Computed values

- tellurium (space group Pm3̄m), sheared by +4.5% between the [110] and [001] axes: PBEsol shear stress 0.152 GPa
- Lu₄Co₂Ni₁₁B₄ (space group Cmmm): PBE lattice constant a 11.83 Å, lattice constant b 12.06 Å, lattice constant c 3.834 Å